First-principles data

Compound  System  Theory  Remark  Estimated final outward KE of ejected Sb following a recoil of 7.927 eV [eV]  Estimated final outward KE of ejected Sb following a recoil of 8.382 eV [eV]  Estimated final outward KE of ejected Sb following a recoil of 9.371 eV [eV]
pristine (110) facet of GaSb  recoil ejection of Sb from the surface, antimony at the very top of the slab, attached through 3 Sb–Ga bonds, recoiling perpendicularly outward, 0 K, 1.58 nm² cell  r2SCAN molecular dynamics  not checked against measurements  0.56  1.35  2.78